Simulation summary

Q: What does HISS give for barite-type TlO4Cl(001) (d_slab = 11.2 Å) (remark: doubtful: it includes the strain energy of another functional's geometry)?
A: The surface energy is 0.08 J/m2.

Q: What does PET-MAD-S 1.6 (machine-learned potential) give for NbAlCN(11-20) (P3m1, #156) (d_slab = 6.4 Å)?
A: The surface energy is 1.87 J/m2.

Task: estimate the r2SCAN result for Cu2AgPSe4(100) (I-42m, #121) (d_slab = 5.7 Å).
Answer: surface energy 0.41 J/m2

Task: estimate the PET-MAD-S 1.6 (machine-learned potential) result for zincblende BePo(110) (F-43m, #216) (d_slab = 8.2 Å).
Answer: surface energy 0.41 J/m2

Task: estimate the LDA result for Pd3Ti3Ge2Si(10-10) (P-62m, #189) (d_slab = 22.6 Å) (remark: doubtful: it includes the strain energy of another functional's geometry).
Answer: surface energy 2.33 J/m2

Q: What does AM05 give for the (11-20) surface of BaCaCu2Si2 (P-3m1) (4.1 Å film)?
A: The surface energy is 1.11 J/m2.

Q: What does HSE06 give for ordered Cd0.5Zn0.5O(010) (Cmc21, #36) (d_slab = 6.3 Å)?
A: The surface energy is 1.04 J/m2.

Q: What does MACE-MPA-0 (machine-learned potential) give for the (101) surface of Sc2RuZn2 (I4/mmm) (6.3 Å film)?
A: The surface energy is 1.41 J/m2.

Q: What does HSEsol+SOC give for MoW2TaN4(11-20) (P-6m2, #187) (d_slab = 5.7 Å) (remark: doubtful: it includes the strain energy of another functional's geometry)?
A: The surface energy is 2.74 J/m2.

Q: What does PBEsol give for ZnTa2Ti2(001) (Fmmm, #69) (d_slab = 11.0 Å)?
A: The surface energy is 2.40 J/m2.

Task: estimate the optB88-vdW result for the (10-11) surface of BaCaBiBr (R-3m) (4.5 Å film) (remark: doubtful: it includes the strain energy of another functional's geometry).
Answer: surface energy 0.47 J/m2

Q: What does PBEsol give for the (100) surface of Fe5Pd7 (C2/m) (19.8 Å film)?
A: The surface energy is 2.37 J/m2.

Q: What does r2SCAN give for Mo2Nb(001) (I4/mmm, #139) (d_slab = 9.5 Å)?
A: The surface energy is 3.97 J/m2.

Task: estimate the PET-MAD-S 1.6+D3(BJ) (machine-learned potential) result for HgCu2GeS2Se2(110) (Fmm2, #42) (d_slab = 8.4 Å).
Answer: surface energy 0.78 J/m2

Q: What does HSE03 give for Fe3As(0001) (P63/mmc, #194) (d_slab = 4.2 Å) (remark: doubtful: it includes the strain energy of another functional's geometry)?
A: The surface energy is 1.16 J/m2.

Q: What does optPBE-vdW give for Zn6TaTi2(10-10) (P6/mmm, #191) (d_slab = 18.9 Å) (remark: doubtful: it includes the strain energy of another functional's geometry)?
A: The surface energy is 1.55 J/m2.

Q: What does PET-OMAD-S (machine-learned potential) give for Rh6Hf2C(111) (Fm-3m, #225) (d_slab = 4.6 Å)?
A: The surface energy is 2.13 J/m2.

Q: What does r2SCAN give for InAgAuPd(100) (I-4m2, #119) (d_slab = 10.4 Å)?
A: The surface energy is 1.02 J/m2.

Q: What does mBEEF give for Sn6Co4Ca(001) (I-42m, #121) (d_slab = 9.3 Å) (remark: doubtful: it includes the strain energy of another functional's geometry)?
A: The surface energy is 1.08 J/m2.

Q: What does r2SCAN give for Zn3Cu2Ni(110) (P4/mmm, #123) (d_slab = 3.7 Å)?
A: The surface energy is 1.50 J/m2.

Task: estimate the HSE06 result for InAg2Au(100) (I4/mmm, #139) (d_slab = 6.1 Å) (remark: doubtful: it includes the strain energy of another functional's geometry).
Answer: surface energy 0.86 J/m2

Task: estimate the vdW-DF2 result for CrP4(001) (C2/c, #15) (d_slab = 5.3 Å) (remark: doubtful: it includes the strain energy of another functional's geometry).
Answer: surface energy 0.64 J/m2

Q: What does PET-MAD-S 1.6 (machine-learned potential) give for ordered AlAs0.6Sb0.4(11-20) (R3m, #160) (d_slab = 4.1 Å)?
A: The surface energy is 0.58 J/m2.

Q: What does SevenNet-l3i5 (machine-learned potential) give for RuSr2LiO6(100) (I4/m, #87) (d_slab = 8.2 Å) (remark: doubtful: the cells may differ in a second way, such as a distortion that only some of them made, so their differences needn't come from the stated change)?
A: The surface energy is 0.62 J/m2.

Q: What does WC give for the (10-10) surface of CoPd (P-3m1) (6.8 Å film) (remark: doubtful: it includes the strain energy of another functional's geometry)?
A: The surface energy is 2.23 J/m2.

Task: estimate the LDA result for BiHgRbBr6(11-20) (P312, #149) (d_slab = 11.0 Å) (remark: doubtful: it includes the strain energy of another functional's geometry).
Answer: surface energy 0.26 J/m2

Task: estimate the r²SCAN+SOC result for the (101) surface of MoSi2-type Au2Al (I4/mmm) (15.6 Å film).
Answer: surface energy 1.28 J/m2

Q: What does r²SCAN+rVV10 give for the (001) surface of Fe4Pt3Pd2 (C2/m) (15.3 Å film)?
A: The surface energy is 2.46 J/m2.

Q: What does r2SCAN give for the (110) surface of TiCo2Si (Fm-3m) (4.0 Å film)?
A: The surface energy is 2.32 J/m2.

Q: What does PET-OMat-S (machine-learned potential) give for AlNi7(100) (I4/mmm, #139) (d_slab = 8.7 Å)?
A: The surface energy is 2.36 J/m2.

Q: What does r2SCAN give for the (001) surface of ZrAg4 (Immm) (21.8 Å film)?
A: The surface energy is 0.96 J/m2.

Q: What does LDA give for GaTi4C2S(11-20) (P-6m2, #187) (d_slab = 7.8 Å) (remark: doubtful: it includes the strain energy of another functional's geometry)?
A: The surface energy is 2.72 J/m2.